r²SCAN run on Pd₃S₈ in R-3, no. 148 finished: calculated density = 4.74 g/cc, energy above the convex hull of competing phases = 57 meV per atom, crystal binding energy relative to isolated atoms = 3.49 eV per atom, total DOS at the Fermi energy = 0.39 per eV per atom
r²SCAN run on full-Heusler Fe₂TiGe in Fm-3m, no. 225, temperature: 600, doping: 21 finished: Fermi surface complexity factor at an electron concentration of 10²¹ cm⁻³ and 600 K = 4.9, n-type power factor anisotropy at 600 K (best-axis peak over worst-axis value at the same doping) = 1.0, Fermi surface complexity factor at a hole concentration of 10²¹ cm⁻³ and 600 K = 1.9, peak σS² along the most favourable axis relative to σS² along the least favourable axis at equal p-type doping (600 K) = 1.0